First-principles data

crystal; symmetry; case; functional; remark; Q at fixed vacancy concentration [eV]
TiSi₂; Cmcm; Sc diffusing by the vacancy mechanism, on Ti's site, paired with a vacancy of Ti, axes a < c < b; r2SCAN; "this method missed its lab check; an upper bound"; 5.24